Calculated properties

Crystal & Space group & Case & Method & Remark & Result \\
\hline
Al6Ge5 & R-3c & - & the study of doping limits (r²SCAN+rVV10, against HSE06's band edges) & - & n-type doping limit below the conduction band minimum 0.10 eV; p-type Fermi level limit above E$_{v}$ -0.29 eV \\
In$_{2}$Te$_{5}$ & C2/m & light: sun, lifetime: 1, gap: HSE06, bands: semilocal & AMSET (on r²SCAN's bands) & - & electron mobility in the cell 53.0 cm²/Vs; μ$_{p}$ in the cell 34.0 cm²/Vs \\
HfTi4N6 & Cmcm & (001) surface & DFT-r2SCAN & - & γ$_{surf}$ 1.81 J/m2 \\
Cd$_{2}$SiO$_{4}$ & Pnma & - & DFT-HSE06 & - & calculated smallest direct gap 3.35 eV \\
CuAu2SbO4 & P1 & (111) surface & DFT-r2SCAN & - & γ$_{surf}$ 0.36 J/m2 \\
LiHg$_{3}$ & P6$_{3}$/mmc & (30$\bar{3}$1) surface & DFT-PBEsol & - & γ$_{surf}$ 0.48 J/m2 \\
TiSn5O12 & Cmmm & - & DFT-r2SCAN & - & bulk elastic modulus 212 GPa \\
WC-type ZrTe & - & - & r²SCAN+rVV10 & - & formation energy per atom -1.07 eV atom⁻¹ \\
TiAl3-type Pd3In & I4/mmm & (213) surface & DFT-r2SCAN & - & vacuum work function 4.60 eV \\
Th$_{3}$RuTe$_{2}$ & C2/m & (10$\bar{1}$) surface & r²SCAN+rVV10 & - & vacuum work function 3.38 eV \\
Li2Ag5Cd5 & C2/m & - & r²SCAN+rVV10 & - & elongation of the equilibrium crystal habit 1.01; flatness of the equilibrium crystal habit 1; ⟨γ⟩_Wulff 0.991 J/m2; E$_{form}$ (5 nm NP) 0.013 eV atom⁻¹; degree of sphericity of the equilibrium crystal habit 0.95 \\
PrAsO & Imm2 & (001) surface & DFT-r2SCAN & - & γ$_{surf}$ 0.78 J/m2 \\
Fe$_{3}$Ir$_{13}$ & Amm2 & - & DFT-r2SCAN & - & bulk elastic modulus 321 GPa \\
Cd$_{8}$Te$_{7}$Se & F$\bar{4}$3m & - & DFT-HSE06 & - & calculated band gap 1.39 eV \\
Y16CuZn7S32 & P-43m & (100) surface & DFT-r2SCAN & - & γ$_{surf}$ 0.58 J/m2 \\
Sc$_{2}$Ir$_{3}$Al & Cmmm & (111) surface & DFT-r2SCAN & - & γ$_{surf}$ 2.27 J/m2 \\
Rb2AlF5 & Pnma & - & DFT-HSE06 & - & calculated band gap 9.06 eV \\
TbTeBr & Pmmn & hydrogen interstitial & r²SCAN+rVV10, against HSE06's band edges & 4f levels left out & deepest defect level measured from the nearest band edge 0.71 eV; donor level below the CBM 1.24 eV; acceptor ionization energy ΔE$_{A}$ from the valence band edge 0.71 eV; formation energy of interstitial H⁺ with the Fermi level at the valence band maximum 1.14 eV \\
ScHfRh$_{2}$ & Fm$\bar{3}$m & - & DFT-r2SCAN & - & magnetic moment per atom 0.00 μ_B/atom \\
Bi$_{4}$MgTe$_{7}$ & P$\bar{3}$m1 & - & DFT-HSE06 & - & calculated band gap 0.84 eV \\
MgAgHg & I4mm & - & DFT-r2SCAN & - & formation energy per atom -0.17 eV atom⁻¹ \\
UVC$_{2}$ & Pnma & (103) surface & DFT-r2SCAN & - & γ$_{surf}$ 2.51 J/m2 \\
Zr$_{6}$FeTe$_{2}$ & P$\bar{6}$2m & (10$\bar{1}$0) surface & DFT-r2SCAN & - & γ$_{surf}$ 1.15 J/m2 \\
Hf3NbO & Pm-3m & - & r²SCAN+rVV10 & - & formation energy per atom -1.12 eV atom⁻¹ \\
CuV5O12 & C2 & - & r²SCAN+U & - & surface oxygen vacancy formation energy 2.76 eV \\
Pt$_{17}$MoO$_{36}$ & P$\bar{3}$m1 & (0001) surface & r²SCAN+rVV10 & - & γ$_{surf}$ 0.26 J/m2 \\
TbZrO$_{3}$Cl & C2/m & - & DFT-r2SCAN & 4f moments left out & magnetic moment per atom 0.00 μ_B/atom \\
Ba$_{4}$Hf$_{3}$O$_{10}$ & I4/mmm & - & DFT-r2SCAN & - & crystallographic density D$_{x}$ 7.86 g/cc; E$_{hull}$ (compound itself excluded from the hull) 0 meV atom⁻¹; crystal binding energy relative to isolated atoms 6.83 eV atom⁻¹ \\
SrCu9Si4 & I4/mcm & (001) surface & DFT-r2SCAN & on (001), C next to Cu, O to Cu, Si and Sr & DFT-r2SCAN energy of side-by-side CO$_{2}$ dissociation products -1.07 eV \\
Sr2P2S6 & P21/c & - & DFT-r2SCAN & - & crystallographic density D$_{x}$ 2.95 g/cc; E$_{hull}$ (compound itself excluded from the hull) -62 meV atom⁻¹; crystal binding energy relative to isolated atoms 4.12 eV atom⁻¹ \\
TiCl & Fm$\bar{3}$m & - & DFT-r2SCAN & - & crystallographic density D$_{x}$ 3.81 g/cc; crystal binding energy relative to isolated atoms 3.61 eV atom⁻¹; density of states at the Fermi level 0.169 per eV per atom \\
rhombohedral K$_{2}$Sn$_{2}$O$_{3}$ & R$\bar{3}$m & - & DFT-HSE06 & - & calculated band gap 1.74 eV \\